Crystal  System  Theory  Remark  Result
a-InZnO (In:Zn = 5:1)  In atom (neighbours O at 2.07, 2.17, 2.19 and 2.20 Å; H at 1.87 Å; nearest metal In at 3.04 Å; 1.87 Å from the defect) at interstitial H (charge -1; as H on metal; nearest metals In at 1.9 Å, In at 2.0 Å, Zn at 2.7 Å, In at 3.2 Å and In at 3.4 Å)  HSE06 on r²SCAN geometries  such values missed their lab check, which had only other elements; a learned potential made the glass; usually not the lowest form at this charge  ¹¹⁵In NMR quadrupolar coupling parameter C_Q 262 MHz; EFG asymmetry parameter η 0.69
amorphous In-Ga-Zn oxide (In:Ga:Zn = 3:1:1)  In atom (bonded to 6 O at 2.09 to 2.35 Å), defect-free, quenched sample 7  HSE06 on r²SCAN geometries  such values missed their lab check, which had only other elements; a learned potential made the glass; the sign means little, as η is near 1  ¹¹⁵In NMR quadrupolar coupling parameter C_Q 128 MHz
amorphous In-Ga-Zn oxide (In:Ga:Zn = 2:1:3)  In atom (bonded to 6 O at 2.10 to 2.30 Å), defect-free, quenched sample 3  HSE06 on r²SCAN geometries  such values missed their lab check, which had only other elements; a learned potential made the glass  ¹¹⁵In NMR quadrupolar coupling parameter C_Q -150 MHz
amorphous indium gallium zinc oxide with an atomic ratio of In:Ga:Zn = 10:1:1  In atom (bonded to 6 O; to 5 O without the defect; 3.48 Å from the defect) at an O vacancy with one H 2.3 Å away (charge -1; as H on metal; the missing O was bonded to 3 In; the metals nearest to the vacant site are In at 1.5 Å, In at 1.9 Å, In at 2.3 Å, In at 3.1 Å and In at 3.5 Å)  DFT-r2SCAN  such values missed their lab check, which had only other elements; a learned potential made the glass; it may ionize in a larger cell; metals trap two of the electrons, and in HSE06 such forms are almost never as stable as charge +1  ¹¹⁵In NMR quadrupolar coupling parameter C_Q 295 MHz; EFG asymmetry parameter η 0.76
a-InGaO (In:Ga = 2:1)  In atom (bonded to 5 O and 1 H; to 5 O without the defect; 1.88 Å from the defect) at interstitial H (charge -1; as H on metal; nearest metals Ga at 1.8 Å, In at 1.9 Å, Ga at 2.5 Å, Ga at 2.9 Å and Ga at 3.1 Å)  HSE06 on r²SCAN geometries  such values missed their lab check, which had only other elements; a learned potential made the glass; usually not the lowest form at this charge  ¹¹⁵In NMR quadrupolar coupling parameter C_Q 303 MHz
amorphous In-Ga-Zn oxide (In:Ga:Zn = 3:2:1)  In atom (bonded to 5 O; 3.57 Å from the defect) at interstitial H (charge -1; as a hydroxyl; nearest metals Zn at 2.2 Å, Zn at 2.4 Å, Zn at 2.5 Å, In at 3.0 Å and In at 3.1 Å)  LAK on r²SCAN geometries  such values missed their lab check, which had only other elements; a learned potential made the glass; the structure isn't a minimum in HSE06; it may ionize in a larger cell; metals trap two of the electrons, and in HSE06 such forms are almost never as stable as charge +1  ¹¹⁵In NMR quadrupolar coupling parameter C_Q -115 MHz
a-InZnO (In:Zn = 2:1)  In atom (bonded to 5 O; 2.59 Å from the defect) at interstitial H (charge +1; as a hydroxyl; nearest metals Zn at 2.3 Å, In at 2.6 Å, In at 2.7 Å, In at 2.7 Å and In at 2.8 Å)  DFT-r2SCAN  such values missed their lab check, which had only other elements; a learned potential made the glass; the structure isn't a minimum in HSE06  ¹¹⁵In NMR quadrupolar coupling parameter C_Q 130 MHz; EFG asymmetry parameter η 0.75
a-InGaO (In:Ga = 1:1)  In atom (bonded to 5 O at 2.09 to 2.18 Å), no defects, quench #6  DFT-r2SCAN  such values missed their lab check, which had only other elements; a learned potential made the glass  ¹¹⁵In NMR quadrupolar coupling parameter C_Q -121 MHz; EFG asymmetry parameter η 0.72
amorphous In-Ga-Zn oxide (In:Ga:Zn = 2:1:2)  In atom (bonded to 6 O; to 5 O without the defect; 2.91 Å from the defect) at an O vacancy (charge +2; the missing O was bonded to 2 In and 1 Zn; nearest metals In at 2.3 Å, Zn at 2.6 Å, Zn at 2.8 Å, In at 2.9 Å and Zn at 3.2 Å)  HSE06 on r²SCAN geometries  such values missed their lab check, which had only other elements; a learned potential made the glass  ¹¹⁵In NMR quadrupolar coupling parameter C_Q 354 MHz
a-InZnO (In:Zn = 1:2)  In atom (bonded to 6 O; 3.98 Å from the defect) at an O vacancy (charge +2; the missing O was bonded to 2 In and 1 Zn; nearest metals In at 2.1 Å, Zn at 2.2 Å, In at 2.3 Å, Zn at 2.6 Å and Zn at 3.2 Å)  HSE06 on r²SCAN geometries  such values missed their lab check, which had only other elements; a learned potential made the glass  ¹¹⁵In NMR quadrupolar coupling parameter C_Q -163 MHz
amorphous indium gallium zinc oxide with an atomic ratio of In:Ga:Zn = 1:3:2  In atom (bonded to 5 O; 2.65 Å from the defect) at interstitial H (charge -1; as a hydroxyl; nearest metals Zn at 2.4 Å, Ga at 2.4 Å, In at 2.7 Å, Zn at 2.8 Å and Zn at 2.8 Å)  LAK on r²SCAN geometries  such values missed their lab check, which had only other elements; a learned potential made the glass; metals trap two of the electrons, and in HSE06 such forms are almost never as stable as charge +1  ¹¹⁵In NMR quadrupolar coupling parameter C_Q -269 MHz
amorphous indium gallium zinc oxide with an atomic ratio of In:Ga:Zn = 2:1:1  In atom (bonded to 5 O at 2.05 to 2.16 Å), no defects, quench #8  DFT-r2SCAN  such values missed their lab check, which had only other elements; a learned potential made the glass  ¹¹⁵In NMR quadrupolar coupling parameter C_Q 202 MHz; EFG asymmetry parameter η 0.33
amorphous indium gallium zinc oxide with an atomic ratio of In:Ga:Zn = 4:1:1  In atom (bonded to 6 O at 2.09 to 2.27 Å), no defects, quench #6  HSE06 on r²SCAN geometries  such values missed their lab check, which had only other elements; a learned potential made the glass  ¹¹⁵In NMR quadrupolar coupling parameter C_Q 160 MHz
amorphous In-Ga oxide (In:Ga = 1:2)  In atom (bonded to 4 O at 2.05 to 2.15 Å), defect-free, quenched sample 8  HSE06 on r²SCAN geometries  such values missed their lab check, which had only other elements; a learned potential made the glass  ¹¹⁵In NMR quadrupolar coupling parameter C_Q 290 MHz
amorphous In-Ga oxide (In:Ga = 3:1)  In atom (bonded to 5 O; 3.56 Å from the defect) at interstitial H (charge +1; as a hydroxyl; nearest metals Ga at 2.5 Å, In at 2.5 Å, Ga at 2.7 Å, In at 2.7 Å and Ga at 3.0 Å)  HSE06 on r²SCAN geometries  such values missed their lab check, which had only other elements; a learned potential made the glass; includes a lasting rearrangement of the glass; the sign means little, as η is near 1  ¹¹⁵In NMR quadrupolar coupling parameter C_Q -204 MHz
amorphous InGaZnO4  In atom (bonded to 5 O; 3.93 Å from the defect) at an O vacancy with one H 2.3 Å away (charge -1; as H on metal; the missing O was bonded to 1 In and 2 Ga; the metals nearest to the vacant site are Ga at 1.5 Å, Zn at 1.6 Å, Zn at 2.3 Å, Ga at 2.5 Å and Ga at 3.0 Å)  DFT-r2SCAN  such values missed their lab check, which had only other elements; a learned potential made the glass; metals trap two of the electrons, and in HSE06 such forms are almost never as stable as charge +1  ¹¹⁵In NMR quadrupolar coupling parameter C_Q 210 MHz; EFG asymmetry parameter η 0.62